First-principles data

Te2S4 in Cmc21, nonmagnetic calculation by r2SCAN+rVV10 => crystallographic density D_x 3.91 g/cm^3, crystal binding energy relative to isolated atoms 2.83 eV atom⁻¹
Ir2O3F in R-3m by DFT-r2SCAN => crystallographic density D_x 10.12 g/cm^3, energy relative to the most stable decomposition products 330 meV per atom, crystal binding energy relative to isolated atoms 4.67 eV atom⁻¹, electronic density of states at the Fermi level N(E_F) 0.40 per eV per atom